Computed values

reaction Ru(acac)2(CO)2* → Ru(acac)2(CO)* + CO* on Ru(10-15) precovered with 5.9 CO per nm², 1.69 nm² cell, acac: acetylacetonate / r2SCAN+rVV10//rev-vdW-DF2 (remark: the same calculation in rev-vdW-DF2 missed its lab check on clean surfaces' barriers; any barrier to entering the layer is left out) / E$_{TS}$ − E(gas-phase reactant) -3.79 eV
amorphous In-Ga-Zn oxide (In:Ga:Zn = 3:2:1), In atom (bonded to 6 O; 3.71 Å from the defect) at interstitial H (charge -1; as H on metal; nearest metals In at 1.8 Å, Ga at 1.9 Å, Ga at 2.3 Å, In at 2.6 Å and Ga at 3.7 Å) / LAK on r2SCAN geometries (remark: such values missed their lab check, which had only other elements; a learned potential made the glass; usually not the lowest form at this charge; includes a lasting rearrangement of the glass; the sign means little, as η is near 1) / quadrupole coupling constant C_Q of ¹¹⁵In -226 MHz
4H-SiC, B$_\text{C}$–As$_\text{Si}$ complex, on the quasi-cubic site of C and the quasi-cubic site of Si, net spin 1 μB at charge +1 and 0 μB at charge 0 / HSE06 / transition level ε(+1/0) measured from the VBM 0.08 eV / transition level ε(+1/0) measured down from the CBM 3.06 eV
GaN, N$_\text{i}$–Sc$_\text{Ga}$ complex, spin magnetic moments of 1 and 2 μB in charge states +2 and +1, respectively / r2SCAN (remark: one charge would lose its carrier to a band; such values missed their lab check) / effective phonon energy ħΩ in charge state +2, along the +2/+1 configuration coordinate 38 meV / Franck–Condon shift d$_{FC}$ in charge state +1, from the geometry of charge state +2 1.45 eV / Huang–Rhys factor for lattice relaxation after the charge-state change +2 → +1, evaluated in charge state +1 25 / effective phonon energy ħΩ in charge state +1, along the +2/+1 configuration coordinate 57 meV